First-principles data

Calculations on an O atom (bonded to 2 In and 1 Zn; 2.76 Å from the defect) at an O vacancy (charge 0; the missing O was bonded to 1 In, 1 Ga and 2 Zn; nearest metals Zn at 1.5 Å, Ga at 2.0 Å, Zn at 2.3 Å, In at 2.9 Å and Ga at 3.3 Å) in amorphous InGaZnO4 with r2SCAN meta-GGA (remark: not checked against measurements; a learned potential made the glass; with the core hole its sign may differ) yield an O 1s XPS binding energy shift (initial-state approximation) referenced to the mean of all O sites in the defect-free film of -0.83 eV and an O 1s binding energy shift without final-state effects, relative to the same atom in the absence of the defect of 0.23 eV.